When orthorhombic TiTaOs₂ [Pmma, No. 51] is calculated with GGA-PBE, the calculated band-gap energy is 0.00 eV.